Calculated properties

At the vdW-DF2 level, Ba2BiSbO6 (C2/m) shows an energy of mixing from BaBiO3 and BaSbO3 in the P-1 structure of -101.1 meV/atom.